Sr2NiPdSe4 (space group C2/m) | optB88-vdW (remark: doubtful: the gap is so narrow that the bands may be crossed or inverted) | calculated bandgap: 0.05 eV